Calculated properties

## L21 Ru2FeSi, (110) facet, 8.3 Å thick layer
DFT (r2SCAN) results
mean density of states in a window of roughly ±0.2 eV centred on EF: 0.731 states/eV per atom
degree of spin polarisation around EF: 23.27 %
highest spin moment of any atom: 3.287 μ_B

## Nb2WCrN2 (space group P4mm), (110) surface, 4.3 Å film
optB88-vdW results
remark: doubtful
mean density of states in a window of roughly ±0.2 eV centred on EF: 0.695 states/eV per atom